Calculated properties

formula; symmetry; case; theory; IP [eV]
InTaOBr₄; #5; two-dimensional crystal, 2L; r²SCAN+rVV10; 6.30
TlAt; #225; (001)-oriented surface, t_film = 3.5 Å; HLE17; 6.25
Cr₂Ag₂SbS₆; #12; (010)-oriented surface, t_film = 10.7 Å; GGA-PBEsol; 5.11
GeSi2; Pmna; (001) surface, 5.5 Å film, hydrogen-capped; r²SCAN; 5.28
CsLaTe₂; #166; (11-20)-oriented surface, t_film = 7.0 Å; HSE06; 4.30
AgCuAl₂Se₄; #121; (100)-oriented surface, t_film = 8.4 Å; r²SCAN; 5.69
Cs2Ga2As2O; -; (110) film, about 8 Å thick (on the ordered crystal's own axes), with K for the outermost Cs; r²SCAN; 3.54
Ac₂S₂Te; #164; (11-20)-oriented surface, t_film = 9.7 Å; r²SCAN+SOC; 4.47